Simulation summary

Ga4Ta3 [Immm] by HSE12 → density of states within about 0.4 eV of the Fermi level 0.307 states/eV per atom